Simulation summary

crystal & symmetry & case & theory & energy with respect to the ferromagnetically initialized state [meV per Ni atom] \\
\hline
PdNi & Pmmn, No. 59 & treated as non-magnetic & DFT-PBE & 89.22 \\
wolframite NiWO₄ & - & treated as non-magnetic & DFT-r2SCAN & 1342 \\